Simulation summary

According to r²SCAN, niobium dioxide (P2<sub>1</sub>/c) (at 300 K) has a frequency at 50% cumulative lattice thermal conductivity for 100 nm grains of 108 1/cm and a frequency at 90% cumulative lattice thermal conductivity for 100 nm grains of 293 1/cm. At the r2SCAN+U level, MnMoO3(SeO3)·H2O (P-1) (remark: without LO-TO splitting) shows a highest-frequency Γ mode without LO–TO splitting of 3485 1/cm. At the r²SCAN level, spinel hafnium(IV) nitride shows a calculated direct band gap with SOC of 1.42 eV. Experimentally, Hf3N4 (cubic (c-Hf3N4), I-43d) has a band gap of 1.8 eV. At the r2SCAN + SOC level, p-type conduction in neodymium(III) arsenate (I4<sub>1</sub>/a) (remark: The holes are so heavy that they may hop rather than move in bands, which the calculation assumes) shows a 300 K Seebeck coefficient when doped to 1e+18 carriers per cubic centimeter of 772 μV K⁻¹, a 300 K Seebeck coefficient when doped to 1e+19 carriers per cubic centimeter of 574 μV K⁻¹, a 300 K Seebeck coefficient when doped to 1e+20 carriers per cubic centimeter of 376 μV K⁻¹ and a 300 K Seebeck coefficient when doped to 1e+21 carriers per cubic centimeter of 189 μV K⁻¹. At the r²SCAN level, Cu<sub>2</sub>(AsO<sub>4</sub>)Cl (P2<sub>1</sub>/m) shows a d<sub>NN</sub>(As–O) of 1.65 Å, a d<sub>NN</sub>(Cu–O) of 1.87 Å and a d<sub>NN</sub>(Cu–Cl) of 2.38 Å. According to r2SCAN+U, BaV<sub>3</sub>O<sub>8</sub> (P-1) (at 300 K) has a lattice component of thermal conductivity (κ<sub>l</sub>) of 2.5 W m⁻¹ K⁻¹, a phonon thermal conductivity of the isotopically pure crystal of 2.5 W m⁻¹ K⁻¹, a κ<sub>ph</sub> with boundary scattering for 100 nm grains of 2.0 W m⁻¹ K⁻¹, a lattice contribution to the thermal diffusivity of 1.1 mm²/s, a volumetric heat capacity at constant volume of 2.31 MJ/(m³ K) and a heat-capacity-weighted relative anharmonic linewidth (% of phonon frequency) of 3.2. At the r²SCAN level, ZnIn<sub>2</sub>SnO<sub>6</sub> (R3) shows an elastic stiffness C11 of 293 GPa, an elastic stiffness C12 of 153 GPa, an elastic stiffness C13 of 105 GPa, an elastic stiffness C33 of 221 GPa, an elastic stiffness C44 of 54.0 GPa and an elastic stiffness C14 of 15.6 GPa. According to r2SCAN+U, AlVMoO<sub>6</sub> (P4<sub>2</sub>nm) has a root-mean-square displacement of Al along one axis at 0 K of 0.044 Å, a root-mean-square displacement of V along one axis at 0 K of 0.040 Å, a root-mean-square displacement of Mo along one axis at 0 K of 0.033 Å and a root-mean-square displacement of O along one axis at 0 K of 0.052 Å.